Q: What does RPA@PBEsol//r2SCAN+rVV10 give for AlMe2Cl adsorbed on β-Si3N4(10-10) with 4.5 NH2 and 4.5 NH per nm² (associative (non-dissociative) adsorption at 0.76 nm⁻²) (remark: not checked against measurements; counts from the monomer, though the vapour can be largely dimers)?
A: The E_slab+ads − E_slab − E_ads,free is -1.76 eV.

Q: What does RPBE-D3//r2SCAN+rVV10 give for Sc(MeCp)3 adsorbed on α-cristobalite SiO2(101) with 4.9 single silanols per nm² (associative (non-dissociative) adsorption at 0.61 nm⁻²) (remark: the same calculation in r2SCAN+rVV10 missed its lab check; partly dissociated, with a bond stretched by over 18%)?
A: The E_slab+ads − E_slab − E_ads,free is -0.97 eV.